DFT results

compound & space group & case & method & energy difference ΔE with respect to the unstrained lattice [meV per atom] & mean biaxial stress (tension positive) [GPa] \\
\hline
Hf2Mo2CN & Cmmm & +3% biaxial strain in the (010) plane & MACE-MPA-0 (machine-learned potential) & 30.86 & 11.11 \\
SrAuAs & P63/mmc, no. 194 & +3% isotropic strain within the (10-10) plane & r2SCAN & 15.13 & 3.058 \\